DFT results

Be2SeTe (I-42d), (110) surface, 5.7 Å film
functional: HSE03
remark: doubtful: it includes the strain energy of another functional's geometry
surface formation energy: 0.49 J m⁻²

Ni7Zn3 (C2/m, No. 12), (110) slab, film thickness 10.3 Å
functional: HSE12s
remark: doubtful: it includes the strain energy of another functional's geometry
surface formation energy: 0.46 J m⁻²

CaPd2GeSi (I4mm), (100) surface, 4.2 Å film
functional: HSEsol+SOC
remark: doubtful: it includes the strain energy of another functional's geometry
surface formation energy: 1.21 J m⁻²

TaRu5Si4 (P4/mmm), (110) surface, 8.2 Å film
functional: PET-OMAD-S (machine-learned potential)
surface formation energy: 2.16 J m⁻²

MnGa3 (P4_2/mnm, No. 136), (100) slab, film thickness 6.2 Å
functional: MACE-MPA-0 (machine-learned potential)
surface formation energy: 1.26 J m⁻²

LaYInGa (P4mm, No. 99), (110) slab, film thickness 10.4 Å
functional: r2SCAN meta-GGA
surface formation energy: 0.94 J m⁻²

LaZrSi (P4/nmm, No. 129), (100) slab, film thickness 10.6 Å
functional: r2SCAN meta-GGA
surface formation energy: 1.27 J m⁻²

V3CrMn (Cmcm, No. 63), (001) slab, film thickness 6.1 Å
functional: r2SCAN meta-GGA
surface formation energy: 3.28 J m⁻²

L12 Pd3Cu, (111) slab, film thickness 11.0 Å
functional: HISS
remark: doubtful: it includes the strain energy of another functional's geometry
surface formation energy: 1.29 J m⁻²

Pd5Ni (P4/mmm), (110) surface, 5.8 Å film
functional: EAM (force field)
surface formation energy: 1.62 J m⁻²

RuO2 (P42/mnm), (110) surface, 15.8 Å film
functional: HSE06 hybrid DFT
remark: doubtful: it includes the strain energy of another functional's geometry
surface formation energy: 1.64 J m⁻²

LiSrP (P-6m2, No. 187), (11-20) slab, film thickness 10.6 Å
functional: SevenNet-0 (machine-learned potential)
surface formation energy: 0.79 J m⁻²